Li<sub>2</sub>TaNbS<sub>6</sub> in P4/m by LDA → density of states within about 0.2 eV of the Fermi level 0.206 states/eV per atom
AlB2 in P6/mmm, -4.5% biaxial strain in the (0001) plane, other dimensions held by AM05 → density of states within about 0.2 eV of the Fermi level 0.123 states/eV per atom
TaSbSe<sub>5</sub> in Pm, at 12 GPa by PBE → density of states within about 0.2 eV of the Fermi level 0.413 states/eV per atom
TiPtS<sub>2</sub>Se<sub>2</sub> in P-3m1 by GFN1-xTB (tight binding) (remark: doubtful: it relaxed to a cell whose proportions differ from the given one's by over 8%) → density of states within about 0.2 eV of the Fermi level 0.818 states/eV per atom, elastic constant C11 77.40 GPa, elastic constant C12 64.49 GPa, elastic constant C13 47.48 GPa, elastic constant C33 108.6 GPa, elastic constant C44 -48.42 GPa
Ta<sub>2</sub>NbSi<sub>6</sub> in C222, on the lattice of Ta2NbGe6 by LDA → density of states within about 0.2 eV of the Fermi level 0.365 states/eV per atom
Hf2TaC3 in Immm by LAK → density of states within about 0.2 eV of the Fermi level 0.191 states/eV per atom
MoPtSi in F-43m by LDA → density of states within about 0.2 eV of the Fermi level 1.316 states/eV per atom, mean Fermi velocity 2.389 10⁵ m/s
VSe<sub>2</sub>, 2D sheet, +1% uniaxial strain along a shortest lattice vector, other dimensions held by PBEsol (remark: not the ground state; doubtful) → density of states within about 0.2 eV of the Fermi level 0.696 states/eV per atom, spin polarisation near the Fermi level -11.49 %, largest spin moment on one atom 0.312 μB